Simulation summary

According to HSE06 hybrid DFT, GaNb [Cmcm, No. 63] ((010) plane strained biaxially by -1%) has a volume of 16 Å³ per atom.
According to LAK, ZnAg5 [P-6m2, No. 187] has a volume of 19 Å³ per atom.
According to r2SCAN meta-GGA, BaMgPd2Zn2 [P-3m1] has a volume of 22 Å³ per atom.
At the r2SCAN meta-GGA level, ZrMn2Co2Cu [Imm2] (remark: not the ground state; doubtful: it relaxed to a cell whose proportions differ from the given one's by over 8%) shows a volume of 14 Å³ per atom.
At the r2SCAN meta-GGA level, In2C3 [C2/m] shows a volume of 16 Å³ per atom.
According to r2SCAN+SOC, NbTa5 [Cmmm, No. 65] has a volume of 18 Å³ per atom.
According to DFT (PBEsol), Pb2GeSn [Pmm2, No. 25] (under 1.5 GPa pressure) has a volume of 34 Å³ per atom.
According to DFT (PBEsol), VAl2Ga3Fe6 [Immm, No. 71] has a volume of 11 Å³ per atom.